Computed values

| Formula | Theory | Remark | Result |
|---|---|---|---|
| amorphous Ta95Ge5 oxide | r²SCAN+rVV10 | a learned potential made the glass | average Z*(Ge) 3.94 e; average Z*(O) -2.48 e; average Z*(Ta) 6.23 e |
| a-Si0.61Y0.39O1.38N0.28 | r²SCAN+rVV10 | a learned potential made the glass | average Z*(N) -2.31 e; average Z*(O) -1.99 e; average Z*(Si) 3.21 e; average Z*(Y) 3.71 e |